compound, symmetry, case, theory, remark, result, experiment
Sr2IrGa2 (010) surface, C2/m, 8.7 Å film, r²SCAN, -, calculated VBM–CBM gap 0.00 eV, -
ordered Ba0.5Sr0.5TiO3, R3m, -, PBEsol, -, single-crystal elastic constant C11 285.7 GPa; single-crystal elastic constant C12 92.00 GPa; single-crystal elastic constant C13 58.47 GPa; single-crystal elastic constant C33 261.9 GPa; single-crystal elastic constant C44 46.68 GPa; ΔH_mix relative to BaTiO3 (R3m) and SrTiO3 (R3m) 6.962 meV atom⁻¹, -
CsKAs2F8, C2, -, revTPSS, -, conduction-band effective mass 1.60 m_e, -
PdAuSnBi, P3m1, -, PET-MAD-S 1.6 (machine-learned potential), -, single-crystal elastic constant C44 16.57 GPa; Hill-averaged Poisson ratio 0.415; polycrystalline longitudinal sound velocity 2.907 km/s; transverse wave speed cT in a polycrystalline solid 1.107 km/s; Debye characteristic temperature from elastic data 131.4 K, -
Cd2Hg4Se3S3, P1, -, r²SCAN, -, ΔH_mix relative to CdHg2Se3 (Cc) and CdHg2S3 (Cc) 6.824 meV atom⁻¹, -
Co5Pd, P4/mmm, -, PBEsol, -, unit cell dimension a 2.538 Å; unit cell dimension c 10.39 Å; ρ_calc 9.947 g cm⁻³; average nearest-neighbor distance ⟨dNN⟩ 2.442 Å; smallest interatomic separation 2.418 Å, -
AgTlS2, C2/m, -, PBEsol, -, mean atomic volume 19.9 A^3/atom, -
WTiMo2S8, Imm2, -, r2SCAN+D3(BJ), -, unit cell dimension a 3.194 Å; cell parameter along the b axis 24.41 Å; unit cell dimension c 5.579 Å, -
Sc5NiAg4, -, "slab cut parallel to the (110) plane, about 9 Å thick (on the ordered crystal's own axes), with Cu for the outermost Ag", PBEsol, -, average nearest-neighbor distance ⟨dNN⟩ 2.658 Å; thickness t measured between outermost atomic centres 7.103 Å; distance from a substituted site to the nearest host atom in the film 2.620 Å, -
YFBr2, P63/mmc, "two-dimensional structure, 2 layers", HSE06+D3, -, calculated direct band gap 5.201 eV, -
Cs2TlMnCl6, -, "slab cut parallel to the (110) plane, about 8 Å thick (on the ordered crystal's own axes)", PBEsol+U, -, magnetic moment per atom 0.40 μB/atom, -
Ti4MoC4N, R-3m, "Ru substituting for Mo, 1 in 4", r2SCAN+SOC, doubtful: it includes the strain energy of another functional's geometry, energy of substitution 1.59 eV, -
Mg2Hf2Pt3, R-3m, -, PBEsol, -, density of states within about 0.2 eV of the Fermi energy 0.442 states/eV per atom; G_VRH 46.12 GPa; E_Hill 123.1 GPa; single-crystal elastic constant C11 211.8 GPa; single-crystal elastic constant C12 115.9 GPa; single-crystal elastic constant C13 87.71 GPa, -
Na2Tl3Br5, -, "slab cut parallel to the (100) plane, about 13 Å thick (on the ordered crystal's own axes), with Cs for the outermost Tl", PBEsol, -, average nearest-neighbor distance ⟨dNN⟩ 3.037 Å; thickness t measured between outermost atomic centres 12.03 Å; distance from a substituted site to the nearest host atom in the film 3.365 Å, -
Ta3Ru4Al (11-20) surface, R-3m, 4.4 Å film, PBEsol, -, density of states within about 0.2 eV of the Fermi energy 0.682 states/eV per atom, -
HfNi4Si2, P42/mnm, -, PBEsol, -, density of states within about 0.4 eV of the Fermi energy 0.742 states/eV per atom, -
Mg4Zn4S5Te3, P3m1, -, optB88-vdW, -, calculated gap between the highest occupied and lowest unoccupied levels 0.092 eV, -
BaPt4In, F-43m, -, mBEEF, doubtful, density of states within about 0.4 eV of the Fermi energy 0.348 states/eV per atom, -
Ti5Mn4Co, P4/mmm, "neutral V_Co, 40-atom cell", PBEsol, doubtful: two programs disagree under PBEsol, density of states within about 0.4 eV of the Fermi energy 1.072 states/eV per atom; cell spin magnetic moment 7.164 μB; maximum atom-resolved spin moment 0.945 μB, -
ordered RbInSe1.5S0.5, Pm, -, r²SCAN, doubtful, hole eff. mass (directional harmonic avg.) 0.713 m_e, -
GeO2, Pnma, -, LDA, doubtful: it includes the strain energy of another functional's geometry, formation energy per atom -1.85 eV per atom, "GeO2 (hexagonal, P3121): formation enthalpy -551 kJ/mol (298 K)"
B1 NaH, -, -, PBEsol, -, calculated largest spacing between adjacent energy levels near the Fermi level 3.619 eV; calculated gap between the highest occupied and lowest unoccupied levels 3.619 eV, -
ordered Mg0.25Zn0.75Se0.25Te0.75, Cm, "neutral Te_Se, 32-atom cell, from the pure elements", r²SCAN, doubtful: it includes the strain energy of another functional's geometry, energy of formation 0.63 eV, -
AgCuHgSiSe4, I-4, "Au_Hg, 1 in 4", r²SCAN, -, energy of substitution 0.80 eV, -
YInI6, C2, -, rVV10, -, G_VRH 7.15 GPa; E_Hill 18.37 GPa; Hill-averaged Poisson ratio 0.285, -
Ba2MgAs2, Cmc21, "(100) surface, 6.8 Å film", r2SCAN+SOC, doubtful: it includes the strain energy of another functional's geometry, specific surface energy 0.87 J/m², -
Hf3NbAl2, P-3m1, -, vdW-DF-cx, doubtful: it includes the strain energy of another functional's geometry, formation energy per atom -0.28 eV per atom, -
Cd4AlGa3Bi4Te4, R3m, -, HSE06, -, calculated VBM–CBM gap 0.00 eV, -
TaMo3, P-1, -, r²SCAN, -, density of states within about 0.4 eV of the Fermi energy 0.466 states/eV per atom, -
Ca2MgNi2, Immm, -, PBEsol, -, Debye characteristic temperature from elastic data 333.0 K, -
Mg2PbF6 (11-20) surface, P-31m, 10.6 Å film, r²SCAN, -, ionization energy 7.95 eV, -
Sr2Cu (101) surface, I4/mcm, 5.1 Å film, r²SCAN, -, average nearest-neighbor distance ⟨dNN⟩ 2.832 Å; film thickness (nucleus to nucleus) 3.502 Å; smallest interatomic separation 2.434 Å, -